Calculated properties

According to r²SCAN on r²SCAN+rVV10 geometries, an O atom (in C9H17HfN2O3; bonded to 2 O) of the adsorbed product of the step O-Hf(C5H5)(NMe2)2* + O3 → O-Hf(NMe2)2(C5H5O3)* (earlier: HfCp(NMe2)3 binds at O-H and loses NMe2 as HNMe2) on α-cristobalite SiO<sub>2</sub> (101) with silanol number α<sub>OH</sub> = 4.9 nm⁻² (single silanols) (at a coverage of 0.61/nm²) (remark: the product may have lower forms; less sure, as electrons probably drifted into a level that the hole pulls down) has a Q<sub>Bader</sub> of O (final state, incl. core-hole charge) of 0.02 e and a number of electrons gained by the adsorbate on core-hole formation from Bader analysis, which overestimates the charge transfer of 0.09.
According to r²SCAN on r²SCAN+rVV10 geometries, an O atom (bonded to C and Hf; accepting an H bond from O) of intact adsorbed Hf(OMe)4 on hydroxylated monoclinic HfO<sub>2</sub> (-111) facet with 2.3 terminal OH and 2.3 μ-OH groups per nm² (at a coverage of 0.76/nm²) (remark: a bond of the surface opens) has a ground-state partial charge on O from Bader analysis of -1.22 e, a Q<sub>Bader</sub> of O (final state, incl. core-hole charge) of -0.71 e and a number of electrons gained by the adsorbate on core-hole formation from Bader analysis, which overestimates the charge transfer of 0.18.